DFT results

(0001) Cu6GaPd12 surface (R-3); RPBE; E_ads(H) from RPBE -0.48 eV; OH adsorption energy (RPBE) 0.58 eV; ΔE(*H) − ΔE(*OH) (GGA-RPBE) -1.06 eV
CuZn2AlS4 (I-42m), (101) surface; RPBE; E_ads(H) from RPBE 1.12 eV
(001) BiPt3SbSe2 surface (C2/m); RPBE; E_ads(H) from RPBE 0.04 eV
(101) GaPdSm surface (Pnma); RPBE; E_ads(H) from RPBE -0.37 eV
O19Sc20 (I4/m); RPBE; E_ads(H) from RPBE -0.54 eV
Nb2AuAl3 (P63/mmc); RPBE; E_ads(H) from RPBE -0.62 eV
(11-21) B2GdIr3 surface (P6/mmm); RPBE (remark: relaxed again to a c axis 7% longer than its try's); E_ads(H) from RPBE -0.735 eV
KMg3Al8 (P3m1), (0001) surface; RPBE; E_ads(H) from RPBE -0.02 eV
(111) ditungsten carbide surface (Pbcn); RPBE; E_ads(H) from RPBE -0.85 eV
(001) Fe7Ga surface (I4/mmm); RPBE; E_ads(H) from RPBE -0.22 eV; CH3 adsorption energy (RPBE) 0.74 eV; ΔE(*H) − ΔE(*CH3) (GGA-RPBE) -0.96 eV
(001) GeHfSe surface (P4/nmm); RPBE; E_ads(H) from RPBE 0.65 eV
(001) AgIn3P2Te2 surface (P-4m2); RPBE (remark: relaxed again to a volume 8% larger than its try's); E_ads(H) from RPBE 1.51 eV